DFT results

Q: What does r2SCAN meta-GGA give for a slab cut parallel to the (100) plane of NbFe4B2 (thickness ≈ 8 Å, indices referred to the ordered cell, Os substituted for the outermost Fe) (remark: doubtful: the cells may be in different spin or electronic states, so their differences needn't come from the stated change)?
A: The density of electronic states g(E) within roughly 0.2 eV on either side of the Fermi level is 0.928 states/eV per atom.

Task: estimate the optB88-vdW result for a Ge dopant on an In site (site 2 of 3) in In3Ga5N8 (Cm, No. 8) (substitution level 1/6) (remark: doubtful: it includes the strain energy of another functional's geometry).
Answer: substitution energy E_sub 0.24 eV

Q: What does r²SCAN+rVV10 give for a (11-20) slab of MgPbSe2 (R3m, No. 160) (6.0 Å thin film)?
A: The surface energy is 0.55 J/m^2.

Task: estimate the r²SCAN+rVV10 result for a (1 0 0) slab of VHfTaC3 (I4mm, No. 107) (6.3 Å thin film).
Answer: density of electronic states g(E) within roughly 0.2 eV on either side of the Fermi level 0.537 states/eV per atom

Task: estimate the DFT (PBEsol) result for LiWF6 (Fm-3m).
Answer: lattice constant a 7.828 angstrom

Task: estimate the HSE03 result for a (1 1 0) slab of Ti3Ru (P4/mmm, No. 123) (6.4 Å thin film).
Answer: electron work function 4.25 eV

Task: estimate the B1WC result for Al4Ga2AsP5 (P1, No. 1) (remark: doubtful: it includes the strain energy of another functional's geometry).
Answer: energy relative to the composition-weighted average of Ga6AsP5 and Al6AsP5 in their R3 forms 3.544 meV/atom

Q: What does r²SCAN+D3(BJ) give for a sheet of ZrPt2S6 (C2/m) (1 layer)?
A: The electron affinity χ is 4.86 eV.

Q: What does r2SCAN meta-GGA give for PtCu2Ag3 (Cm, No. 8)?
A: The density of electronic states g(E) within roughly 0.4 eV on either side of the Fermi level is 0.306 states/eV per atom and the energy relative to the composition-weighted average of PtCu5 and PtAg5 in their C2/m forms is 66.67 meV/atom.

Q: What does DFT (PBEsol) give for RhNi3 (Pm-3m, No. 221)?
A: The bulk modulus is 234 GPa.

Task: estimate the r²SCAN+rVV10 result for Ta substituting for Ag in AgGaTe2 (I-42d) (1 in 8).
Answer: substitution energy E_sub 3.08 eV

Task: estimate the DFT-LDA result for a (1 1 0) slab of IrRhCoAl3 (P4mm, No. 99) (8.3 Å thin film) (remark: doubtful).
Answer: electron work function 5.21 eV

Task: estimate the HSE06 hybrid DFT result for a (10-10) slab of TiNiSi (P-62m, No. 189) (20.9 Å thin film).
Answer: density of electronic states g(E) within roughly 0.2 eV on either side of the Fermi level 0.359 states/eV per atom

Q: What does HSE06 hybrid DFT give for a S dopant on an O site (site 3 of 3) in BaMnO3 (R3m, No. 160) (substitution level 1/18)?
A: The calculated largest Eg near the Fermi energy is 2.018 eV, the calculated energy gap between occupied and unoccupied states is 2.018 eV, the M_tot per cell is 6 Bohr magnetons and the maximum site-projected spin moment is 2.824 Bohr magnetons.

Q: What does DFT (PBEsol) give for Si substituting for Al (site 3 of 3) in ScAlN2 (C2/m) (1 in 8)?
A: The calculated largest Eg near the Fermi energy is 0.708 eV and the calculated energy gap between occupied and unoccupied states is 0.000 eV.

Q: What does DFT (PBEsol) give for an Ag dopant on a Zn site (site 1 of 2) in MgZn3Se4 (I-42m, No. 121) (substitution level 1/12) (remark: doubtful: the k-mesh, or the interpolation on it, may be too coarse)?
A: The M_tot per cell is 0.297 Bohr magnetons and the maximum site-projected spin moment is 0.047 Bohr magnetons.

Q: What does r²SCAN+D3(BJ) give for a vanadium dopant on a Ta site (4-fold site) in Ta2W2S7Te (P1, No. 1) (substitution level 1/4)?
A: The lattice constant a is 3.242 angstrom, the b-axis lattice constant is 5.683 angstrom, the unit cell dimension c is 13.05 angstrom, the avg. dopant–NN distance (4 neighbors) is 2.365 angstrom and the change in average atomic volume is -0.839 %.

Task: estimate the rev-vdW-DF2 result for a sheet of ScTaS4 (P2/m) (1 layer).
Answer: ionization potential 6.19 eV

Task: estimate the DFT (PBEsol) result for In2Ga3Al3N8 (R3m, No. 160).
Answer: bulk modulus 226 GPa

Task: estimate the DFT-LDA result for a Sn dopant on an In site in Sc3InN4 (I4/mmm, No. 139) (substitution level 1/4).
Answer: calculated largest Eg near the Fermi energy 0.648 eV and calculated energy gap between occupied and unoccupied states 0.000 eV

Q: What does HSE12s give for a (0 1 0) slab of Zr2Ru3PdSi3 (Amm2, No. 38) (5.4 Å thin film)?
A: The electron work function is 3.83 eV.

Q: What does DFT (PBEsol) give for Sn5GeSi6C4 (Fmm2, No. 42)?
A: The ΔEf is 0.57 eV atom⁻¹.

Task: estimate the HSE06 hybrid DFT result for Au substituting for Ag in BaAg2Al (P63/mmc) (1 in 16).
Answer: density of electronic states g(E) within roughly 0.4 eV on either side of the Fermi level 0.463 states/eV per atom

Q: What does r²SCAN+D3(BJ) give for a neutral F vacancy in AsOF (Pna21) (24-atom cell, from the pure elements)?
A: The formation energy E_f is 4.29 eV.